When Na₂CdI₄ (#121) is calculated with BEEF-vdW (remark: doubtful: it relaxed to a cell whose proportions differ from the given one's by over 8%), the formation energy is -1.17 eV atom⁻¹.
We ran DFT-PBEsol on Li2MgCd (Fm-3m) and found that its formation energy is -0.18 eV atom⁻¹.
We ran DFT-r2SCAN on LaCuOS (Cmme) and found that its formation energy is -2.25 eV atom⁻¹.
We ran DFT-PBEsol on CaLuZn (#107) and found that its formation energy is -0.13 eV atom⁻¹.
When Sr₂Pb₃GeSb₃As (#8) is calculated with DFT-r2SCAN, the formation energy is -0.54 eV atom⁻¹.
We ran RPA@r2SCAN on CuCoS₂ (#11) and found that its formation energy is -0.44 eV atom⁻¹.
When YPt₂In (#225) is calculated with DFT-PBEsol, the formation energy is -0.90 eV atom⁻¹.
When Sn4Ge3Si3 (R3m) is calculated with DFT-PBEsol, the formation energy is 0.13 eV atom⁻¹.
When keutschite (AgCu₂AsS₄) is calculated with DFT-r2SCAN, the formation energy is -0.26 eV atom⁻¹.
When Mg₃Te₂Se (#71) is calculated with DFT-PBEsol, the formation energy is -0.95 eV atom⁻¹.
We ran r2SCAN+D3(BJ) on SrV₂PdO₈ (#147) and found that its formation energy is -2.18 eV atom⁻¹.
When Rb2NaRhI5Br (Cm) is calculated with DFT (LDA), the formation energy is -1.28 eV atom⁻¹.